Simulation summary

| compound | system | functional | remark | molecular adsorption energy (negative if bound) [eV] |
|---|---|---|---|---|
| non-crystalline SiO2 with 4.1 surface OH groups per square nanometer | tricarbonyl(1,3-cyclohexadiene)ruthenium adsorbed on a full inhibitor layer of butylphosphonic acid (bound by BuPO3H2 + OH* → PC4H10O3* + H2O; 3.4 per nm²), less one molecule per cell,, 1.45 nm² cell | ωB97M-V//r2SCAN+rVV10 | not checked against measurements; one patch of a glass that a learned potential made; the slab has a lower form | -0.94 |
| amorphous Si3N4, surface groups: 4.3 NH2/nm² + 4.3 NH/nm² | tricarbonyl(trimethylenemethane)ruthenium adsorbed on a full inhibitor layer of methanesulfonic acid (bound by MeSO3H + NH2* → CH3SO3* + NH3; 3.4 per nm²), less one molecule per cell,, 1.16 nm² cell | optB88-vdW//r2SCAN+rVV10 | not checked against measurements; one patch of a glass that a learned potential made; the slab has a lower form | -0.84 |
| bare Ru(0001) | (1-ethyl-1,4-cyclohexadiene)(ethylbenzene)ruthenium adsorbed on a full inhibitor layer of pyridine (bound by pyridine → pyridine*; 2.5 per nm²), less one molecule per cell,, 1.57 nm² cell | r2SCAN+rVV10 | not checked against measurements | -1.70 |
| amorphous HfO2 with 6.7 OH per nm² | (cyclopentadienyl)tris(dimethylamido)hafnium adsorbed on a full inhibitor layer of methanesulfonic acid (bound by MeSO3H + OH* → CH3SO3* + H2O; 4.2 per nm²), less one molecule per cell,, 1.19 nm² cell | optB88-vdW//r2SCAN+rVV10 | not checked against measurements; one patch of a glass that a learned potential made; the reference layer relaxed to a lower form | -1.13 |
| clean W(110) surface | tetrakis(dimethylamido)molybdenum adsorbed on a full inhibitor layer of butanethiol (bound by BuSH → C4H9* + S* + ½ H2; 2.7 per nm²), less one molecule per cell,, 1.48 nm² cell | optB88-vdW//r2SCAN+rVV10 | not checked against measurements; it binds more strongly between the inhibitors; its electronic state is in doubt | -1.39 |
| bare TiN(100) | HfCl4 adsorbed, 1.16 nm² cell | RPBE//r2SCAN+rVV10 | not checked against measurements | -1.36 |
| bare Mo(110) | bis(ethylcyclopentadienyl)ruthenium adsorbed on a full inhibitor layer of butanal (bound by butanal → C4H7O* + ½ H2; 5.9 per nm²), 1.54 nm² cell | rev-vdW-DF2//r2SCAN+rVV10 | not checked against measurements | -0.54 |